Relaxed structures from a DFT study of Pd on Mo's site in free-standing monolayer 2H-MoS2

They can include metastable forms and reference structures, such as a clean host or a free molecule. Learned potentials proposed many of the starting structures, and made any amorphous part.

A slab (Mo35PdS72), relaxed in rev-vdW-DF2:
108
Lattice="19.0201 0 0 -9.5101 16.4719 0 0 0 19" pbc="T T F"
S 7.764 15.463 7.785
S 9.502 1.831 7.948
S 12.664 1.832 7.922
S 15.857 1.86 7.912
S 11.092 4.578 7.939
S 14.263 4.583 7.937
S -3.17 7.325 7.947
S 6.336 7.313 7.948
S 9.511 7.316 7.939
S 12.681 7.321 7.938
S 4.738 10.05 7.931
S -4.752 10.064 7.947
S 1.573 10.059 7.945
S 7.919 10.051 7.922
S 11.101 10.06 7.937
S -0.012 12.805 7.945
S 3.139 12.793 7.917
S 6.293 12.758 7.886
S 9.539 12.801 7.912
S 1.562 15.55 7.931
S 4.686 15.543 7.886
S 3.161 1.825 8.041
S 6.334 1.834 7.978
S -1.575 4.6 7.96
S 1.595 4.6 7.982
S 4.755 4.568 7.978
S 7.922 4.574 7.955
S -0.001 7.326 7.961
S 3.168 7.322 7.959
S -1.589 10.064 7.95
S -6.315 12.808 7.961
S -3.166 12.808 7.961
S -4.729 15.553 7.982
S -1.585 15.555 7.958
S 0.006 1.867 8.057
S -7.892 15.544 8.057
Mo 7.891 13.715 9.403
Mo 6.314 16.448 9.403
Mo 6.365 0 9.545
Mo 7.932 2.748 9.529
Mo 11.095 2.746 9.505
Mo 14.253 2.738 9.488
Mo 17.384 2.793 9.537
Mo -3.176 5.499 9.516
Mo 0.004 5.515 9.544
Mo 3.182 5.512 9.545
Mo 6.345 5.495 9.529
Mo 9.513 5.492 9.512
Mo 12.678 5.492 9.506
Mo -1.59 8.24 9.522
Mo 1.583 8.244 9.526
Mo 4.755 8.24 9.516
Mo 7.926 8.235 9.505
Mo 11.096 8.233 9.506
Mo 14.262 8.234 9.513
Mo -6.336 10.972 9.517
Mo -3.169 10.975 9.522
Mo -0.005 10.979 9.517
Mo 3.161 10.978 9.503
Mo 6.326 10.963 9.488
Mo 9.498 10.973 9.489
Mo -4.733 13.718 9.544
Mo -1.579 13.721 9.526
Mo 1.578 13.72 9.503
Mo 4.731 13.713 9.462
Mo 11.109 13.658 9.537
Mo 0.003 16.47 9.516
Mo 3.148 16.469 9.488
Mo 1.584 2.837 9.6
Mo 4.77 2.754 9.564
Mo -6.261 16.425 9.6
Pd 0.478 0.277 9.727
S 7.984 15.59 10.88
S 15.832 1.793 11.042
S 6.337 12.82 11.021
S 9.468 12.813 11.042
S 4.761 15.55 11.021
S 3.196 1.845 11.143
S 6.367 1.835 11.114
S 9.525 1.83 11.085
S 12.678 1.822 11.064
S -1.606 4.608 11.107
S 4.773 4.596 11.114
S 7.938 4.583 11.091
S 11.099 4.575 11.076
S 14.255 4.562 11.07
S 1.601 4.661 11.142
S -3.181 7.324 11.086
S -0.006 7.347 11.101
S 3.179 7.35 11.099
S 6.348 7.334 11.085
S 9.511 7.324 11.076
S 12.675 7.318 11.078
S -4.758 10.055 11.087
S -1.586 10.066 11.091
S 1.586 10.077 11.086
S 4.753 10.076 11.074
S 7.917 10.068 11.065
S 11.079 10.064 11.071
S -6.323 12.777 11.107
S -3.151 12.793 11.101
S 0.009 12.807 11.086
S 3.174 12.814 11.061
S -4.673 15.528 11.142
S -1.556 15.55 11.099
S 1.593 15.55 11.074
S -0.006 2.017 11.215
S -7.767 15.459 11.214
